{"compound": "AuMn2CoO4", "space_group": "Pmmm", "method": "LDA", "calculated density [g/cm3]": 8.764, "avg. NN distance rNN [Å]": 1.982, "lattice parameter along the a axis [Å]": 2.914, "unit cell dimension b [Å]": 4.043, "c-axis lattice parameter [Å]": 6.911, "average nearest-neighbor distance at the 6-coordinate Co site [Å]": 1.935}